Simulation summary

* monoclinic AlLa₂Si (P2₁/m): DFT-HSE06 calculated E_gap 0.00 eV
* HfZr4C5 (I4/mmm), (110) surface, 9.3 Å film: DFT-PBEsol calculated E_gap 0.00 eV
* Al5NP3As (Imm2), (100) surface, 7.5 Å film: DFT-HSE06 calculated E_gap 1.73 eV
* Ta4Rh5 (I4/mmm), (100) surface, 16.8 Å film: DFT-HSE06 calculated E_gap 0.00 eV
* tetragonal CuPdV₃ (110) surface (I4mm), 6.4 Å thick film: DFT-HSE06 calculated E_gap 0.00 eV
* rhombohedral TiZr₃Se₈ (R3̄m), 2D sheet, layer count 1: HSE06+D3 calculated E_gap 0.81 eV
* monoclinic SnPbSSe (Pm), 2D sheet, layer count 1: r2SCAN+rVV10 calculated E_gap 1.13 eV
* GaCuTe₂, slab cut parallel to the (110) plane, t ≈ 8 Å, outermost Te atoms replaced with S: DFT-PBEsol calculated E_gap 0.98 eV
* rhombohedral Zr₃HfSe₄H₈ (R3m): DFT-r2SCAN calculated E_gap 0.65 eV
* Au2Ag3 (Fdd2), (010) surface, 10.5 Å film: DFT-PBEsol calculated E_gap 0.00 eV
* tetragonal OsThSi₃ (100) surface (I4mm), 8.4 Å thick film: MS-PBEl calculated E_gap 0.00 eV
* orthorhombic Au₃Pt₅Ti (Imm2): DFT-HSE06 calculated E_gap 0.00 eV
* HfZn2Ga2 (Cmcm): DFT-HSE06 calculated E_gap 0.00 eV
* hexagonal Zn₃SeTe₂ (P6₃mc): DFT-r2SCAN calculated E_gap 1.09 eV
* tetragonal Al₅PdCo₄ (101) surface (P4/mmm), 8.3 Å thick film: DFT-HSE06 calculated E_gap 0.00 eV
* CdMgS₂, slab cut parallel to the (010) plane, t ≈ 13 Å, outermost Mg atoms replaced with Sn: HISS calculated E_gap 1.41 eV
* tetragonal La₂BaO₂ (101) surface (I4/mmm), 8.1 Å thick film: DFT-HSE06 calculated E_gap 0.00 eV
* Co3Pt2Al (P4/mmm): DFT-HSE06 calculated E_gap 0.00 eV
* monoclinic RhRu₅ (010) surface (Cm), 8.1 Å thick film: vdW-DF2 calculated E_gap 0.00 eV
* trigonal W₄NbTa (112̄0) surface (P3̄m1), 9.0 Å thick film: DFT-HSE06 calculated E_gap 0.00 eV
* rock-salt KBr: evGW0@PBEsol calculated E_gap 7.01 eV; vs experiment: band gap 7.5 eV (NaCl structure, approximate value)
* Rb2TiF5 (Immm), (010) surface, 9.5 Å film: DFT-r2SCAN calculated E_gap 0.00 eV
* CaEuFe4Si4 (Cmmm): DFT-PBEsol calculated E_gap 0.00 eV
* Al2Si2O7 (C2/m), (010) surface, 8.1 Å film: DFT-PBEsol calculated E_gap 4.60 eV
* Rh4P4SeS3 (R3): DFT-HSE06 calculated E_gap 2.17 eV
* BaGeP2 (I-42d), (110) surface, 15.2 Å film: r2SCAN+SOC calculated E_gap 1.13 eV
* cubic RuH (110) surface (Fm3̄m), 11.2 Å thick film: vdW-DF3-opt2 calculated E_gap 0.00 eV
* rhombohedral Bi₂AsSe (R3̄m): HISS calculated E_gap 0.00 eV
* monoclinic Hg₂Cd₃S₃Se₂ (100) surface (C2), 9.4 Å thick film: DFT-HSE06 calculated E_gap 2.07 eV
* ScPtSn (P63mc): DFT-PBEsol calculated E_gap 0.00 eV
* orthorhombic Cu₂O (100) surface (Cmcm), 7.4 Å thick film: DFT-r2SCAN calculated E_gap 1.20 eV; vs experiment: bulk Cu2O (phase not stated): band gap 2.17 eV (4.2 K, direct, yellow exciton series limit, exciton absorption spectrum)
* tetragonal Pt₂CaGeSi (100) surface (P4/nmm), 12.7 Å thick film: rev-vdW-DF2 calculated E_gap 0.00 eV